Simulation summary

With r2SCAN+SOC, we obtain for orthorhombic TaCo₅ (space group Cmmm) a net moment of 1.07 μB/atom.

Calculations on orthorhombic CaCdZn₂S₄ (space group Amm2) (+1.5% uniaxial deformation along [100], cell otherwise fixed) with DFT-HSE06 yield a calculated band gap of 2.74 eV.